Calculated properties

1. ordered Sb2Se1.5Te1.5, Sn replacing Sb (site 1 of 4) in a sheet, with 25% tin: DFT (r2SCAN) (remark: doubtful) E_vac − EF 5.11 eV
2. ordered Hf0.75Ti0.25Se1.5Te0.5 (P2/m, no. 10), I replacing Te, 1 out of 4: HSE06+D3(BJ) D(E) averaged from about 0.4 eV below to about 0.4 eV above EF 0.252 states/eV per atom
3. Mg2Rh (Cmcm): vdW-DF3-opt1 calculated E_gap 0.00 eV
4. scandium gallium telluride Sc5GaTe4 (I4/m, no. 87), (110) face, 12.9 Å thin film: mBEEF D(E) averaged from about 0.2 eV below to about 0.2 eV above EF 0.528 states/eV per atom